Simulation summary

Q: What does r²SCAN give for Pd$_9$Ta$_2$V (P4/mmm, tetragonal)?
A: The states at the Fermi level per eV per atom of its element (Ta 5d) is 0.61, the states at the Fermi level per eV per atom of its element (V 3d) is 0.091 and the states at the Fermi level per eV per atom of its element (Pd 4d) is 0.068.

Q: What does r²SCAN give for Ga$_4$Pd$_6$Y (P$\bar{6}$m2, hexagonal)?
A: The states at the Fermi level per eV per atom of its element (Y 4d) is 1.06, the states at the Fermi level per eV per atom of its element (Pd 4d) is 0.28, the states at the Fermi level per eV per atom of its element (Ga 4s) is 0.083 and the states at the Fermi level per eV per atom of its element (Ga 4p) is 0.48.

Q: What does r2SCAN+rVV10 give for CaSb$_3$V (Pbcm, orthorhombic)?
A: The states at the Fermi level per eV per atom of its element (Ca 3d) is 0.20, the states at the Fermi level per eV per atom of its element (V 3d) is 0.20, the states at the Fermi level per eV per atom of its element (Sb 5s) is 0.017 and the states at the Fermi level per eV per atom of its element (Sb 5p) is 0.19.

Task: estimate the r²SCAN result for AuGa$_2$LaMg (Imm2, orthorhombic).
Answer: states at the Fermi level per eV per atom of its element (La 5d) 0.83, states at the Fermi level per eV per atom of its element (La 4f) 0.094, states at the Fermi level per eV per atom of its element (Au 5d) 0.080, states at the Fermi level per eV per atom of its element (Ga 4s) 0.032 and states at the Fermi level per eV per atom of its element (Ga 4p) 0.32

Task: estimate the r²SCAN result for Y3Rh4Sn (R-3m).
Answer: states at the Fermi level per eV per atom of its element (Y 4d) 0.37, states at the Fermi level per eV per atom of its element (Rh 4d) 0.77, states at the Fermi level per eV per atom of its element (Sn 5s) 0.036 and states at the Fermi level per eV per atom of its element (Sn 5p) 0.68

Q: What does r²SCAN give for Bi$_3$PdZr$_5$ (P6$_3$/mcm, hexagonal)?
A: The states at the Fermi level per eV per atom of its element (Zr 4d) is 0.89, the states at the Fermi level per eV per atom of its element (Pd 4d) is 0.28, the states at the Fermi level per eV per atom of its element (Bi 6s) is 0.012 and the states at the Fermi level per eV per atom of its element (Bi 6p) is 0.091.

Q: What does r²SCAN give for Nb7Ga3 (C2/m)?
A: The states at the Fermi level per eV per atom of its element (Nb 4d) is 0.74, the states at the Fermi level per eV per atom of its element (Ga 4s) is 0.019 and the states at the Fermi level per eV per atom of its element (Ga 4p) is 0.17.

Q: What does r²SCAN give for Al$_8$Cu$_4$Dy (I4/mmm, tetragonal)?
A: The states at the Fermi level per eV per atom of its element (Dy 5d) is 0.57, the states at the Fermi level per eV per atom of its element (Cu 3d) is 0.068 and the states at the Fermi level per eV per atom of its element (Al 3p) is 0.18.